Simulation summary

In2PSb (#46) by PET-MAD-S 1.6 (machine-learned potential) => E_f -0.25 eV/atom
Ti8Ir2Ga (C2/m), (110) surface, 12.3 Å film by HSE06 hybrid DFT => vacuum work function 3.42 eV
CuNi2W (#123), (110) slab, 3.8 Å thick by DFT (PBEsol) => mean density of states in a window of roughly ±0.2 eV centred on E_F 1.070 states/eV per atom
vanadium aluminum carbide MAX phase, Ge replacing C (Ge_C), 1 out of 8 by OFR2 => mean density of states in a window of roughly ±0.4 eV centred on E_F 0.623 states/eV per atom
L12 TaCo3 (Pm-3m), Hf substituting for Co, 1 in 24 by SevenNet-0 (machine-learned potential) => substitution energy E_sub 0.46 eV
Al2MnV (#123), neutral He interstitial defect (He_i), calculated in a cell of 32 atoms by r2SCAN meta-GGA (remark: doubtful) => mean density of states in a window of roughly ±0.4 eV centred on E_F 0.487 states/eV per atom, spin polarization near the Fermi level -11.66 %, total spin magnetic moment of the cell 24.07 μB, highest spin magnetic moment among all atomic sites 3.067 μB
chalcopyrite silver aluminum selenide by SG4 => calculated widest band gap in the vicinity of the Fermi level 1.109 eV, calculated energy gap between occupied and unoccupied states 1.109 eV [measured: band gap = 2.55 eV (chalcopyrite)]
Pd2ScLa (#123), (110) slab, 7.2 Å thick by MACE-MPA-0 (machine-learned potential) => surface energy 0.75 J m-2
Mn2Al3Si2 (Cm) by SevenNet-0 (machine-learned potential) (remark: without LO-TO splitting) => highest-frequency Γ mode without LO–TO splitting 490 1/cm
Ga3InTeSe3 (#8), free-standing 2D crystal, 1-layer by rVV10 (remark: doubtful) => electron affinity (EA) 4.65 eV
Mo2AsP (#26) by DFT (PBEsol) => bulk elastic modulus 203 GPa
ZnCaAs (#12), (010) slab, 6.3 Å thick by r2SCAN meta-GGA => ionization potential (IP) 3.54 eV
AgBiF4 (P4/mmm), (101) surface, 6.5 Å film by DFT (PBEsol) => electron affinity (EA) 3.80 eV
BiIn4Te3 (#139), neutral missing Te atom (VTe) (site 2 of 2), calculated in a cell of 32 atoms by HSE06 hybrid DFT => mean density of states in a window of roughly ±0.4 eV centred on E_F 0.323 states/eV per atom
Pd5Mo (#65) by r2SCAN meta-GGA => mean density of states in a window of roughly ±0.4 eV centred on E_F 0.875 states/eV per atom
Al4Ga3As7 (#44), neutral As-on-Al antisite (AsAl) (site 1 of 2), calculated in a cell of 28 atoms by HSE06 hybrid DFT => calculated widest band gap in the vicinity of the Fermi level 0.671 eV, calculated energy gap between occupied and unoccupied states 0.671 eV
MgInBi (Pnma), neutral Bi-on-In antisite, 24-atom cell by HSEsol => mean density of states in a window of roughly ±0.4 eV centred on E_F 0.279 states/eV per atom
Al4PtCa (#63) by HSE06 hybrid DFT => calculated energy band gap 0.00 eV
tricobalt boride (Co3B) (#62), (100) slab, 12.7 Å thick by r2SCAN meta-GGA => vacuum work function 4.51 eV
SiN2 (Pa-3), Cr substituting for Si, 1 in 16 by r²SCAN+rVV10 => calculated energy gap between occupied and unoccupied states 0.504 eV
TiMo2Al (F-43m) by r²SCAN+rVV10 => mean density of states in a window of roughly ±0.2 eV centred on E_F 1.020 states/eV per atom, mean carrier speed at the Fermi energy 2.570 10⁵ m/s
Mo4TaCN4 (#156), neutral Ta-on-Mo antisite (TaMo) (site 1 of 4), calculated in a cell of 40 atoms by HSE06 hybrid DFT => mean density of states in a window of roughly ±0.4 eV centred on E_F 0.319 states/eV per atom
Y2TeS (#160) by MACE-MPA-0 (machine-learned potential) => c44 58.72 GPa, isotropic Poisson ratio (VRH) 0.242, polycrystalline P-wave velocity 5.010 km/s, transverse elastic wave velocity in the polycrystal 2.922 km/s, Debye characteristic temperature from elastic data 328.8 K
Rb2HOBr (#11), (010) slab, 8.8 Å thick by r²SCAN+rVV10 => ionization potential (IP) 4.96 eV
PdCo3 (#221), (111) slab, 8.3 Å thick by v2-sregTM => mean density of states in a window of roughly ±0.2 eV centred on E_F 0.906 states/eV per atom, spin polarization near the Fermi level -70.84 %, highest spin magnetic moment among all atomic sites 1.933 μB
cotunnite hafnium oxide (#62), (010) slab, 4.9 Å thick by r2SCAN meta-GGA => electron affinity (EA) 2.67 eV [measured: HfO2 (phase not stated): electron affinity = 2.7 eV]
simple cubic polonium, (311) slab, 11.9 Å thick by DFT (PBEsol) => surface energy 0.34 J m-2
WSTe (#186), free-standing 2D crystal, 2L by HSE06@PBE => calculated lowest direct bandgap 0.961 eV
SnGeSi4 (#6) by HSE06 hybrid DFT => calculated widest band gap in the vicinity of the Fermi level 0.528 eV, calculated energy gap between occupied and unoccupied states 0.528 eV
IrMn2O4 (#65) by AM05 => net spin moment 1.27 μB/atom
NiRu5 (#155) by PET-OMat-S (machine-learned potential) (remark: without LO-TO splitting) => highest-frequency Γ mode without LO–TO splitting 252 1/cm
Ga2MgGeN4 (#25) by DD-RSH-CAM => photon energy at which the absorption coefficient reaches 10 μm⁻¹ 4.716 eV, reflectance at 589 nm 14.06 %, index of refraction at 589 nm 2.200, imaginary part of the refractive index at 589 nm 0.000, index of refraction at 193 nm 2.644, imaginary part of the refractive index at 193 nm 0.477